reaction CH3C* → CH3* + C* on Si-terminated C54-TiSi2(111) | r2SCAN+rVV10//rev-vdW-DF2 (remark: the same calculation in rev-vdW-DF2 missed its lab check) | activation barrier from the adsorbed reactant 1.33 eV